## tantalum-doped α-Ga2O3 (R-3c), 6.25% Ga-site substitution, 2.6×10²¹ cm⁻³, periodic array of neutral dopants, at the undoped r2SCAN lattice, no spin-orbit coupling
DFT-r2SCAN results
remark: not checked against measurements; dopant states pin the Fermi level, so the carrier count is an estimate
Fermi level above the conduction band edge (undoped host with as many electrons in rigid bands): 0.994 eV
density of states at the Fermi level (undoped host with as many electrons in rigid bands): 1.5e+21 per eV per cm³

## GaN (P63mc) with Hf on 2.78% of the Ga sites (1.2×10²¹ cm⁻³), periodic array of neutral dopants, at the undoped r2SCAN lattice, no spin-orbit coupling
DFT-r2SCAN results
remark: not checked against measurements
Fermi level above the conduction band edge: 1.308 eV

## 3C-SiC (F-43m) with Se on 6.25% of the C sites (3.0×10²¹ cm⁻³), periodic array of neutral dopants, at the undoped r2SCAN lattice, no spin-orbit coupling
TASK on r2SCAN geometries results
remark: not checked against measurements; the Fermi level is uncertain
Fermi level above the conduction band edge: 1.196 eV

## cubic SrTiO3 (Pm-3m) with Ta on 3.7% of the Ti sites (6.2×10²⁰ cm⁻³), periodic array of neutral dopants, at the undoped r2SCAN lattice, no spin-orbit coupling
TASK on r2SCAN geometries results
remark: not checked against measurements; forms that distort the whole host were lower
Fermi level above the conduction band edge (undoped host with as many electrons in jellium): 0.103 eV

## substitutionally Ta-doped Zn2SnO4 (P4122) (12.5% of Sn sites, 1.5×10²¹ cm⁻³), periodic array of neutral dopants, at the undoped r2SCAN lattice, no spin-orbit coupling
HSE06 on r2SCAN geometries results
remark: not checked against measurements
Fermi level above the conduction band edge: 1.341 eV

## heavily Ge-doped InN (P6₃mc) at a doping level of 8.9×10²⁰ cm⁻³ (2.78% of In replaced), periodic array of neutral dopants, at the undoped r2SCAN lattice, no spin-orbit coupling
TASK on r2SCAN geometries results
remark: not checked against measurements
Fermi level above the conduction band edge: 1.541 eV

## As-doped diamond (Fd-3m) with [As] = 1.4×10²¹ cm⁻³ (0.781 at.% on C sites), periodic array of neutral dopants, at the undoped r2SCAN lattice, no spin-orbit coupling
HSE06 on r2SCAN geometries results
remark: not checked against measurements
Fermi level above the conduction band edge (undoped host with as many electrons in rigid bands): 0.278 eV
density of states at the Fermi level (undoped host with as many electrons in rigid bands): 7.8e+21 per eV per cm³

## wurtzite CdSe (P63mc) with Al on 1.39% of the Cd sites (2.4×10²⁰ cm⁻³), periodic array of neutral dopants, at the undoped r2SCAN+rVV10 lattice, no spin-orbit coupling
LAK on r2SCAN geometries results
remark: not checked against measurements
Fermi level above the conduction band edge (undoped host with as many electrons in jellium): 0.740 eV

## CdTe (F-43m) with I on 1.56% of the Te sites (2.3×10²⁰ cm⁻³), periodic array of neutral dopants, at the undoped r2SCAN+rVV10 lattice, no spin-orbit coupling
TASK on r2SCAN geometries results
remark: not checked against measurements
Fermi level above the conduction band edge: 0.655 eV

## germanium-doped α-Ga2O3 (R-3c), 3.12% Ga-site substitution, 1.3×10²¹ cm⁻³, periodic array of neutral dopants, at the undoped r2SCAN lattice, no spin-orbit coupling
HSE06 on r2SCAN geometries results
remark: not checked against measurements
Fermi level above the conduction band edge (undoped host with as many electrons in jellium): 1.335 eV

## BP (F-43m) with Se on 6.25% of the P sites (2.7×10²¹ cm⁻³), periodic array of neutral dopants, at the undoped r2SCAN lattice, no spin-orbit coupling
LAK on r2SCAN geometries results
remark: not checked against measurements
Fermi level above the conduction band edge (undoped host with as many electrons in rigid bands): 0.460 eV
density of states at the Fermi level (undoped host with as many electrons in rigid bands): 9.4e+21 per eV per cm³

## Si-doped AlP (F-43m, 6.25% of Al sites substituted, 1.5×10²¹ cm⁻³), periodic array of neutral dopants, at the undoped r2SCAN lattice, no spin-orbit coupling
HSE06 on r2SCAN geometries results
remark: not checked against measurements
Fermi level above the conduction band edge (undoped host with as many electrons in jellium): 0.548 eV

## Sb-doped diamond (Fd-3m) with [Sb] = 1.4×10²¹ cm⁻³ (0.781 at.% on C sites), periodic array of neutral dopants, at the undoped r2SCAN lattice, no spin-orbit coupling
DFT-r2SCAN results
remark: not checked against measurements
Fermi level above the conduction band edge (undoped host with as many electrons in rigid bands): 0.271 eV
density of states at the Fermi level (undoped host with as many electrons in rigid bands): 7.9e+21 per eV per cm³

## 2H-phase WSe2 (P63/mmc) with 1% Cl-for-Se substitution (dopant concentration 3.2×10²⁰ cm⁻³), bulk layered crystal, periodic array of neutral dopants, at the undoped r2SCAN+rVV10 lattice, no spin-orbit coupling
LAK on r2SCAN+rVV10 geometries results
remark: not checked against measurements
Fermi level above the conduction band edge (undoped host with as many electrons in rigid bands): 0.101 eV
density of states at the Fermi level (undoped host with as many electrons in rigid bands): 5e+21 per eV per cm³

## F-43m ZnSe host with bromine incorporated at 1.56% of the selenium lattice positions (3.4×10²⁰ cm⁻³), periodic array of neutral dopants, at the undoped r2SCAN lattice, no spin-orbit coupling
LAK on r2SCAN geometries results
remark: not checked against measurements
Fermi level above the conduction band edge (undoped host with as many electrons in jellium): 0.803 eV

## substitutionally Al-doped w-CdS (P6₃mc), Al_Cd at 1.39% site fraction of the Cd sublattice, 2.8×10²⁰ cm⁻³, periodic array of neutral dopants, at the undoped r2SCAN+rVV10 lattice, no spin-orbit coupling
TASK on r2SCAN geometries results
remark: not checked against measurements
Fermi level above the conduction band edge (undoped host with as many electrons in rigid bands): 0.571 eV
density of states at the Fermi level (undoped host with as many electrons in rigid bands): 8.9e+20 per eV per cm³